* Nb3Ru(010) in Immm, orthorhombic, 9.0 Å thin film: GGA-PBEsol E_surf 2.54 J/m²
* SrYAuSe3(010) in P21/m, monoclinic, 10.2 Å thin film: GGA-PBEsol E_surf 0.71 J/m²
* In2Ga2N3As(010) in Cm, monoclinic, 3.4 Å thin film: GGA-PBEsol E_surf 0.51 J/m²
* Cs3RbK2Sb2(11-20) in P3m1, trigonal, 15.4 Å thin film: PET-MAD-S 1.6+D3(BJ) (machine-learned potential) E_surf 0.33 J/m²